Computed values

With r²SCANh, we obtain for ZrSn(BO3)2 [R-3] a calculated least direct gap of 4.54 eV, a calculated band gap with spin-orbit coupling of 4.43 eV, a density of 4.50 g/cm³ and an energy above competing phases of 95 meV/atom.
With HSE06, we obtain for the barium indium telluride BaIn2Te4 [Cccm] a complexity factor of the electrons in HSE06 of 0.9, an electron mass in HSE06, in the lightest direction of 0.26 mₑ, an electron mass in HSE06, in the heaviest direction of 0.31 mₑ, a least vertical distance from the electrons' band to the next, near its edge, in HSE06 of 0.85 eV, an assured complexity factor of the electrons in HSE06 of 0.9 and an assured density-of-states mass of the electrons in HSE06 of 0.28 mₑ.
With r2SCAN, we obtain for the copper magnesium indium sulfide Cu2MgIn2S5 [Cm] a lattice thermal conductivity along a at 300 K by the Boltzmann equation in r2SCAN of 5.11 W/(m K), a lattice thermal conductivity along b at 300 K by the Boltzmann equation in r2SCAN of 6.24 W/(m K), a lattice thermal conductivity along c at 300 K by the Boltzmann equation in r2SCAN of 5.23 W/(m K), a free path beyond which half of the heat is carried at 300 K by the Boltzmann equation in r2SCAN of 145.7 nm, a mean lattice thermal conductivity with one isotope of each element at 300 K by the Boltzmann equation in r2SCAN of 5.55 W/(m K) and a share of the heat-carrying phonons' scattering that is by four-phonon collisions at 300 K by the Boltzmann equation in r2SCAN of 17.4 %.
With r2SCAN, we obtain for defect chalcopyrite CdGa2Te4 [I-4] a bulk modulus of 30 GPa.
Calculations on the barium platinum oxide Ba3PtO4 [I4/mmm] with HSE06 yield a calculated band gap of 3.05 eV.
With PBEsol, quasi-harmonic to first order, we obtain for the magnesium cobalt boride Mg2Co5B4 [Pbam] a mean linear thermal expansion at 300 K by PBEsol of 9.0 10⁻⁶/K, a mean linear thermal expansion from 300 to 1000 K by PBEsol of 10.6 10⁻⁶/K, a mean Grüneisen parameter at 300 K by PBEsol of 1.61 and a thermal pressure coefficient at 300 K by PBEsol of 5.80 MPa/K.
With r2SCAN, we obtain for BaCu2S2 [Pnma] a formation energy of -1.12 eV/atom.
Calculations on Bi3Mo2SbO12 [P1] with r2SCAN yield an electron mass in the lightest direction of 0.88 mₑ, an electron mass in the heaviest direction of 10.97 mₑ, an electrons' distance to the next band at their edge of 0.64 eV, an electrons' least distance to the next band, among the states near their edge of 0.52 eV, a distance from the electrons' edge to the other spin's of 0.00 eV and a hole mass in the lightest direction of 1.98 mₑ.
Calculations on the scandium iridium oxide ScIrO4 [P2_1/c] with r2SCAN yield a formation energy of -2.06 eV/atom.
Calculations on intermetallic Fe2Co2Al [R-3m] with r2SCAN yield a density of 7.34 g/cm³, an energy above competing phases of 40 meV/atom, a cohesive energy of 4.76 eV/atom and a states at Fermi level of 0.41 per eV per atom.
With r²SCAN+U, we obtain for pyroxene SrMnGe2O6 a bulk modulus of 102 GPa.
Calculations on Hf2PdAu3 [P4mm] with r2SCAN yield a density of 16.28 g/cm³, an energy above competing phases of -23 meV/atom, a cohesive energy of 5.24 eV/atom and a states at Fermi level of 0.23 per eV per atom.